B3LYP-D4/C-PCM with no outer waters gives aqueous C2H6NO⁻ (singlet; ligand, in any protonation state: ethanolamine) a r(N–H) for the most positive H of 1.023 Å and a vibrational zero-point energy of 220.1 kJ mol⁻¹.

B3LYP-D4/C-PCM with no outer waters gives C4H13N3(aq) (singlet; ligand, in any protonation state: diethylenetriamine) a r(N–H) for the most positive H of 1.021 Å and a vibrational zero-point energy of 483.0 kJ mol⁻¹.

B3LYP-D4/C-PCM with no outer waters gives [Hg(NH3)5]²⁺ in aqueous solution (five-coordinate TBP, S = 0) a r(N–H) for the most positive H of 1.023 Å, a vibrational zero-point energy of 488.6 kJ mol⁻¹, a harmonic wavenumber of the symmetric Hg–ligand stretch of 330 1/cm and a CN(Hg) of 5.

B3LYP-D4/C-PCM with no outer waters predicts that [MoO3(C2H4NO2)(C2H5NO2)]− in water (distorted octahedral, singlet, ligand bound by 1 amine N and 2 carboxyl O, protonated at amine N; ligand, in any protonation state: glycinate) has a r(N–H) for the most positive H of 1.027 Å, a vibrational zero-point energy of 425.5 kJ mol⁻¹ and a CN(Mo) of 6.

B3LYP-D4/C-PCM with no outer waters gives [In(NH3)6]3+ in water (octahedral coordination, spin singlet) a r(N–H) for the most positive H of 1.025 Å, a vibrational zero-point energy of 601.6 kJ mol⁻¹, a harmonic wavenumber of the symmetric In–ligand stretch of 403 1/cm and a CN(In) of 6.

B3LYP-D4/C-PCM with no outer waters gives the C2H4N3 monocation in an aqueous medium (singlet, protonated at ring N ×2; ligand, in any protonation state: 1,2,3-triazole) a r(N–H) for the most positive H of 1.025 Å and a vibrational zero-point energy of 191.7 kJ mol⁻¹.

B3LYP-D4/C-PCM with no outer waters gives the [Cu(C3H4N2)2]⁺ cation in water (linear, singlet, ligand bound by 2 ring N, protonated at ring N ×2; ligand, in any protonation state: pyrazole) a r(N–H) for the most positive H of 1.019 Å, a vibrational zero-point energy of 384.8 kJ mol⁻¹ and a CN(Cu) of 2.

B3LYP-D4/C-PCM with no outer waters gives aqueous [Ag(NH3)4]⁺ (tetrahedral, singlet) a r(N–H) for the most positive H of 1.022 Å, a vibrational zero-point energy of 383.3 kJ mol⁻¹, a harmonic wavenumber of the symmetric Ag–ligand stretch of 262 1/cm and a CN(Ag) of 4.